DFT results

## CuInO2 (space group C2/m)
HSE06 results
calculated electronic band gap: 1.68 eV

## SrGaAlS4 (space group P4/nbm)
r2SCAN+D3(BJ)-ATM results
calculated electronic band gap: 3.69 eV